DFT results

Task: estimate the HSE06@PBE result for ordered Ca$_{0.25}$Ba$_{0.75}$O$_2$ (space group #148).
Answer: calculated minimum direct band gap 4.602 eV

Task: estimate the DFT-HSE06 result for B$_2$NP (space group #156).
Answer: calculated minimum direct band gap 1.822 eV

Q: What does HSE06@PBE give for In$_5$S$_5$Cl (space group #11)?
A: The calculated minimum direct band gap is 2.067 eV.

Task: estimate the GW (G0W0@PBEsol) result for InBa$_2$NbO$_6$ (space group #123).
Answer: calculated minimum direct band gap 3.035 eV

Task: estimate the DFT-r2SCAN result for an isolated sheet of ordered GaTe$_{0.5}$Se$_{0.5}$ (uniaxial strain of +4.5% parallel to the shortest primitive vector, no Poisson relaxation).
Answer: calculated minimum direct band gap 1.571 eV

Task: estimate the HSE06@PBE result for AlB2N3 (space group Cm) (+2% uniaxial strain along [001], other dimensions held).
Answer: calculated minimum direct band gap 4.592 eV

Task: estimate the PBE0@PBE result for Sn4S2SeTe (space group Pm) (-0.5% biaxial strain in the (100) plane).
Answer: calculated minimum direct band gap 1.841 eV

Task: estimate the DFT-r2SCAN result for ordered WS$_{0.5}$Se$_{1.5}$ (space group #156) (uniaxial [1-100] strain of -1.5%, laterally clamped).
Answer: calculated minimum direct band gap 1.525 eV